Computed values

When Ti3NbZn2 (space group P4/mmm) is calculated with BEEF-vdW, the average volume per atom is 16.5 Å³/atom.
We ran DFT-HSE06 on Sc$_6$CoNi$_3$Zn$_2$ (space group #107) (-0.8% biaxial strain in the (001) plane) and found that its calculated band gap is 0.00 eV.
We ran DFT-HSE06 on VGe$_2$ (space group #180) and found that its mean density of states in a window of roughly ±0.4 eV centred on E$_F$ is 0.365 states/eV per atom.
When CuInSb (space group #129) is calculated with MACE-MPA-0 (machine-learned potential), the Hill shear modulus is 11.69 GPa, the VRH-averaged elastic modulus E is 32.76 GPa, the single-crystal elastic constant C11 is 69.40 GPa, the single-crystal elastic constant C12 is 59.87 GPa, the single-crystal elastic constant C13 is 41.38 GPa and the single-crystal elastic constant C33 is 76.26 GPa.
We ran AM05 on MgAu$_2$Al (space group #225) and found that its mean density of states in a window of roughly ±0.2 eV centred on E$_F$ is 0.257 states/eV per atom and its mean Fermi velocity ⟨v$_F$⟩ is 13.36 10⁵ m/s.
When Mg$_4$NiRh (space group #65) is calculated with PET-OMat-S (machine-learned potential), the E$_f$ is -0.26 eV per atom.
When CoIr$_3$Sb$_4$Te$_4$ (space group #146) (-1.2% biaxial strain in the (0001) plane) is calculated with DFT-HSE06, the lowest Γ-point phonon frequency excluding acoustic modes (imaginary reported as negative) is 94.44 1/cm.
When InS (space group #42) is calculated with HSE06+D3, the lowest Γ-point phonon frequency excluding acoustic modes (imaginary reported as negative) is 43.64 1/cm.